Crystal	System	Method	Remark	Result
acetylacetone (enol) adsorbed on amorphous SiO2 with 4.1 Si-CH3 per nm²	molecularly adsorbed at 0.69 per nm²	RPBE-D3//r2SCAN+rVV10	not checked against measurements; one small patch, and a learned potential made the glass; at best metastable, as a reacted form is lower in r2SCAN+rVV10	ΔE_ads (negative means binding) -0.54 eV
octafluorocyclobutane adsorbed on Si(110), with one H on each top Si atom	molecularly adsorbed at 0.80 per nm²	r2SCAN+rVV10	not checked against measurements	ΔE_ads (negative means binding) -0.28 eV
SiH(NMe2)3 adsorbed on amorphous HfO2 with 6.7 OH per nm²	molecularly adsorbed at 0.84 per nm²	rev-vdW-DF2//r2SCAN+rVV10	not checked against measurements; one small patch, and a learned potential made the glass	ΔE_ads (negative means binding) -1.04 eV
CH3NH2* on Mo(110)	-	rev-vdW-DF2	this method missed its lab check	binding energy to the surface (negative if bound) -1.28 eV; formation energy E_f with respect to gaseous CH4, NH3 and H2 -0.25 eV
SiMe2Cl2 adsorbed on Ru(0001), with a quarter layer of O in hcp hollows (2×2)	molecularly adsorbed at 0.99 per nm²	vdW-DF2	not checked against measurements; at best metastable, as a reacted form is lower in r2SCAN+rVV10	ΔE_ads (negative means binding) -0.62 eV
BuSH adsorbed on Ir(111), with a quarter layer of O in fcc hollows (2×2)	coverage 0.98 per nm², intact	r2SCAN+rVV10	not checked against measurements	ΔE_ads (negative means binding) -2.05 eV
atomic I adsorbed on Si-terminated C54-TiSi2(111) precovered with 8.8 Si per nm²	1.36 nm² cell	optB88-vdW//rev-vdW-DF2	the same calculation in rev-vdW-DF2 missed its lab check on clean surfaces	binding energy to the surface (negative if bound) -2.24 eV; adsorption energy difference from the bare surface (positive if weaker) 0.20 eV
WCl5 on the bare copper (111) surface	molecularly adsorbed at 1.14 per nm²	rev-vdW-DF2	the same calculation in r2SCAN+rVV10 missed its lab check	ΔE_ads (negative means binding) -2.02 eV